Calculated properties

r2SCAN+rVV10 predicts that Th3N4 [I-43d] has a mass density of 11.33 g/cc, a decomposition energy (negative if stable) of 92 meV/atom and an atomization energy per atom of 7.23 eV atom⁻¹. When Th3N4 (Al4C3 type, R-3m) is measured, the density is 10.54 g/cm³ (298 K, X-ray density, X-ray powder diffraction).
DD-r2SCANH with spin-orbit coupling gives Sn2HgMgP4 [I-4] a computed band-gap energy of 1.40 eV.
r²SCAN gives ReGa2Ge [P42/mnm] a computed band-gap energy of 0.35 eV.
r2SCAN+rVV10 gives Si3O6S [Cmm2] a computed band-gap energy of 1.30 eV.
r2SCAN+U predicts that Mo6Na3K2CsO12 [P-3m1] (temperature: 300) has a Γ_4ph/Γ_total of heat-carrying phonons at room temperature (r2SCAN+U, BTE) of 11.2 % and a phonon mean free path at 50% cumulative lattice thermal conductivity at room temperature (BTE, r2SCAN+U) of 20.6 nm.
r²SCAN gives Co2Fe2Ca [I4/mmm] a volume of 15.4 Å^3/atom.
r2SCAN+rVV10 gives the (11-20) facet of Au3Ag3Ge10P12 [R3m] a γ_surf of 1.10 J/m2.
r2SCAN+rVV10 predicts that the (010) facet of orthorhombic perovskite ZrBaS3 (remark: may be polar) has a γ_surf of 0.75 J/m2.
r²SCAN predicts that LaNF [C2/m] has a mass density of 6.24 g/cc and an atomization energy per atom of 5.90 eV atom⁻¹.
r²SCAN predicts that the (11-1) facet of NbBiO4 [P2/c] has a γ_surf of 0.44 J/m2.
r2SCAN+rVV10 predicts that InCd2SbTe2 [Pmn21] has an E_form of -0.40 eV atom⁻¹.
HSE06 predicts that Ru2Ca2O7 [Ima2] has a computed Eg (direct) of 1.75 eV.
r2SCAN+rVV10 predicts that Si2Te3 [P-31m] has a magnetization M of 0.00 μB per atom.
Boltzmann equation in PET-MAD, on a structure that the potential relaxed and DFT didn't gives SnCs2Te4 [Pnma] (temperature: 300) a proportion of lattice thermal conductivity due to interband phonon tunnelling at room temperature (Boltzmann transport, machine-learned interatomic potential) of 30.00 %, a MLIP-BTE ratio of four-phonon to total scattering for heat-conducting modes at room temperature of 14.0 %, a phonon MFP at 50% of cumulative κL at room temperature from the Boltzmann transport equation with an MLIP of 6.6 nm, a κL along a at room temperature (MLIP, BTE) of 0.23 W m⁻¹ K⁻¹, a κ_lat along the b axis at room temperature from the phonon Boltzmann equation with a machine-learned potential of 0.40 W m⁻¹ K⁻¹ and a lattice contribution to the c-axis thermal conductivity at room temperature from Boltzmann transport theory with a machine learning potential (MLP) of 0.25 W m⁻¹ K⁻¹.
r2SCAN, for the best-conducting or the mean polarisation gives GaMg [P42/mnm] a lowest plasmon energy (best-conducting or mean polarization) of 12.49 eV.
BSE on r2SCAN gives NO2F [C2/c] a fluorine K-edge XANES linear dichroic signal of 12.18 Mb and a redshift of the first fluorine K-edge peak from the conduction band onset by the Bethe-Salpeter equation of 6.2 eV.